## BiLiMoO6Sr (space group P21)
DFT (r2SCAN) results
shear modulus: 32 GPa
Young's modulus: 81 GPa

## S7Se7Ta8 (space group R3)
r2SCAN+rVV10 results
volume: 19.4 Å³/atom